Calculated properties

compound & space group & system & theory & remark & result \\
\hline
the gas-phase dissociative ionization e⁻ + Ta(SiH3)F4 → TaF4 + SiH3⁺ + 2 e⁻ & - & - & B2GP-PLYP-D3(BJ)//ωB97X-D3(BJ) & not checked against measurements & thermochemical reaction threshold ΔE(0 K) 10.40 eV \\
isolated neutral Sc–Y diatomic system & - & lowest electronic state found, relative to the separate atoms & scalar-relativistic MP2 & not checked against measurements & E_int at R = 0.4 Å 2749.7 eV; E_int at R = 0.45 Å 1952.9 eV; E_int at R = 0.5 Å 1435.0 eV; E_int at R = 0.6 Å 835.3 eV; E_int at R = 0.7 Å 511.7 eV; E_int at R = 0.8 Å 320.0 eV \\
chlorinated (-111)-oriented slab of monoclinic HfO2 with 9.2 × 10¹⁴ chlorine atoms per cm² & - & ligand transfer Cl* + Sn(acac)2 → acac* + SnCl(acac), which hands acac to a top Hf atom (originally bonded to 4 O and 3 Cl), 1.31 nm² cell & r2SCAN+rVV10 & not checked against measurements; a far lower form of the product probably exists; includes the strain of a crowded layer & overall reaction energy, separated reactants to separated products -0.20 eV; reaction energy before product desorption, relative to the separated reactants -0.90 eV; E_des of the gaseous product 0.70 eV \\
a-SiO2 (4.1 OH/nm²) & - & RuO4 adsorbed on a full inhibitor layer of HCOOH (bound by HCOOH + OH* → CHO2* + H2O; 4.1 per nm²), less one molecule per cell,, 1.45 nm² cell & transition-state theory on HSE06-D3(BJ)//r2SCAN+rVV10 & not checked against measurements; one patch of a glass that a learned potential made; the slab has a lower form; with estimated vibrations & Arrhenius Ea for molecular desorption at 250 °C 0.59 eV; log10 of the rate constant for non-dissociative desorption in s⁻¹ at 150 °C 8.3; log10 of the rate constant for non-dissociative desorption in s⁻¹ at 250 °C 9.7; log10 of the rate constant for non-dissociative desorption in s⁻¹ at 350 °C 10.6 \\
Al3Zr & I4/mmm & Al-Zr divacancy, D023 structure & r²SCAN & this method missed its lab check on diffusion in compounds & effective energy of formation of the defect at 300 °C, stoichiometric crystal 3.06 eV \\
H2O adsorbed on bare RuAl(110) & - & coverage 1.00 per nm², intact & rev-vdW-DF2 & the same calculation in r2SCAN+rVV10 missed its lab check & adsorption energy, negative when adsorption is favourable -0.54 eV \\
non-crystalline InGaZnO4 formed by cooling at 270 kelvin per picosecond & - & Zn atom (bonded to 4 O at 1.93 to 2.12 Å), defect-free, quenched sample 6 & r²SCAN & such values missed their lab check; a learned potential made the glass & ⁶⁷Zn quadrupole coupling constant (C_Q) 24.9 MHz; EFG asymmetry parameter η 0.38 \\
transition state of the gas-phase protolysis Ir(acac)(cod) + HI → Ir(cod)I + Hacac & - & singlet path; Hacac: acetylacetone (enol), acac: acetylacetonate, cod: 1,5-cyclooctadiene & ωB97X-D3(BJ) & - & interatomic distance R(Ir-O) of the cleaving bond 2.10 Å; order of the breaking iridium-oxygen bond from Mayer analysis 0.63; interatomic distance R(H-I) of the cleaving bond 1.89 Å; order of the breaking hydrogen-iodine bond from Mayer analysis 0.57; Ir-I distance (forming bond) 3.37 Å; Mayer bond index for the forming Ir-I bond 0.22 \\
amorphous In-Ga-O with In:Ga = 1:1 & - & Ga atom (bonded to 4 O at 1.83 to 1.88 Å), defect-free, quenched sample 2 & r²SCAN & such values missed their lab check; a learned potential made the glass & ⁷¹Ga quadrupole coupling C_Q (eQV_zz/h) 14.1 MHz; EFG asymmetry parameter η 0.39 \\
bare (110)-oriented molybdenum surface & - & I atom (bonded to Hf, and to Mo of the surface) of intact adsorbed HfI4, coverage 0.89 per nm² & PBEsol ΔSCF on r2SCAN+rVV10 geometries & its lab check passed, but had no case like this; partly dissociated, with a bond stretched by over 18% & I 3d5/2 XPS peak position on a Fermi-referenced binding-energy scale calibrated with one measured line 620.00 eV \\
O⁻ formation from gas-phase AlO(OH)⁻ by neutral loss of Al(OH) & - & - & ωB97M-V//ωB97X-D3(BJ) & not checked against measurements & dissociation energy at 0 K 3.88 eV \\
In (single atom) / free-standing 1L h-BN with divacancy & - & at the transition state for passing through & r2SCAN+rVV10 & - & atom–sheet distance, measured from the sheet's mid-plane 0.00 Å; QTAIM charge of In 1.06 e; Hirshfeld spin population of In, N↑ − N↓ 0.21 Bohr magnetons; total spin magnetic moment 1 Bohr magnetons; shortest In–N distance d_min 2.01 Å; shortest In–B distance d_min 2.20 Å \\
Si(100)-(2×1), with one H on each dimer atom & - & Ru atom (in C5H5Ru; bonded to 5 C, and to 3 Si of the surface) of the adsorbed product of the step Si-H* + RuCp2 → Si-Ru(C5H5)* + CpH, coverage 0.85 per nm² & HSE06 ΔSCF on r2SCAN+rVV10 geometries & its lab check passed, but had no case like this; its calibration, in a metal, may not carry over; the product may have lower forms; less sure, as electrons probably drifted into a level that the hole pulls down; less sure for a transition metal in a compound & Ru 3d5/2 binding energy (referenced to the vacuum level of the adsorbate-free surface, calibrated to one measured line) 284.84 eV \\
Ru(0001) with no preadsorbed species & - & band of the in-plane vibration of H bonded to three Ru (the higher in wavenumber of 2 such; one mode per cell) at the reacting site before the step NMe2* + H* → HNMe2 (earlier: HNMe2 dissociates at a bond to H), 1.0 nm² cell & rev-vdW-DF2 & such values missed their lab check in r2SCAN+rVV10 & harmonic vibrational wavenumber ν̃ 836 cm-1 \\
InP & F-43m & Sb_In at the (111) intrinsic stacking fault, charge 0, relative to its site in the bulk & HSE06 on r2SCAN geometries (VASP) & not checked against measurements & relative energy of the site with local hexagonal stacking 0.4 Å from the fault midplane on the cation-face side -0.097 eV; E_site (hexagonal stacking, 3.0 Å from the fault midplane toward the anion face) -0.027 eV \\
isolated neutral Ne–Rb diatomic system & - & lowest electronic state found & scalar-relativistic r2SCAN & - & energy gap between the two lowest electronic configurations found at 0.25 Å 0.97 eV; energy gap between the two lowest electronic configurations found at 0.3 Å 0.46 eV; energy gap between the two lowest electronic configurations found at 0.35 Å 0.63 eV; energy gap between the two lowest electronic configurations found at 0.7 Å 0.20 eV; energy gap between the two lowest electronic configurations found at 0.8 Å 0.45 eV; energy gap between the two lowest electronic configurations found at 0.9 Å 0.64 eV \\